Calculated properties

BEEF-vdW run on MnPd9Au2 in P4/mmm finished: formation energy = -0.13 eV/atom
SCAN run on LuTiZr6 in P-6m2 (remark: doubtful: it includes the strain energy of another functional's geometry) finished: formation energy = 0.03 eV/atom
DFT-r2SCAN run on Pd2Ni12CuAg in Cmmm finished: formation energy = 0.09 eV/atom
DFT-PBEsol run on Ge4SSeTe2 in P4/mmm finished: formation energy = -0.10 eV/atom